Calculated properties

[DFT (PBEsol)] t-phase Hf0.5Zr0.5O2 (P42/nmc) doped with 3.12% La (cation-site basis) and 1.56% F (anion-site basis), relaxed lattice parameters and positions (zero stress), one Zr16Hf15LaO63F SQS, no configurational averaging (remark: not checked against measurements): shortest edge of the pseudocubic cell = 5.079 Å, middle edge of the pseudocubic cell = 5.084 Å, longest edge of the pseudocubic cell = 5.193 Å
[DD-RSH-CAM] alpha-Al2O3 in R-3c, Br on O's site: distance from the Br atom to its nearest neighbour, O (charge +3) = 1.78 Å, displacement of the Br atom from the lattice site (charge +3) = 0.78 Å, distance from the Br atom to its nearest neighbour, Al (charge +1) = 2.19 Å, displacement of the Br atom from the lattice site (charge +1) = 0.18 Å, distance from the Br atom to its nearest neighbour, Al (charge -1) = 2.21 Å, displacement of the Br atom from the lattice site (charge -1) = 0.20 Å
[PBEsol (partly with r2SCAN force constants) + T-matrix and Boltzmann transport] 3C-SiC, zinc-on-carbon substitution, q = +1, S = 3/2, without phonon–carrier scattering, n_def = 1×10²⁰ cm⁻³ (remark: the same calculation in r2SCAN missed its lab check on dopants that give free carriers; the defect's scattering is probably a little low; leaves out scattering by the defect's spin or reorientation; may not be converged in the phonon mesh; from a small supercell, whose images affect the defect strongly): lattice thermal conductivity at 300 K (free paths limited by boundaries to 20 nm) = 28.2 W/(m K), lattice thermal conductivity at 300 K (free paths limited by boundaries to 100 nm) = 59.5 W/(m K), lattice thermal conductivity at 300 K (free paths limited by boundaries to 1000 nm) = 95.8 W/(m K)
[HSE06 on r2SCAN geometries] amorphous Ga2O3, O atom (bonded to 3 Ga at 1.87 to 2.02 Å), undefected host, quenched structure no. 1 (remark: such values missed their lab check; a learned potential made the glass): quadrupole coupling C_Q of ¹⁷O = 4.44 MHz